Simulation summary

Formula; Space group; Method; E_f [eV/atom]
TiWO4; No. 113; DFT (r2SCAN); -2.64
NbTi5C3N3; No. 8; DFT (PBEsol); -1.38
MoWS2Se2; No. 6; PET-MAD-S 1.6+D3(BJ) (machine-learned potential); -0.86
ordered Sn0.375Ge0.375Si0.25; No. 42; optB88-vdW; 0.09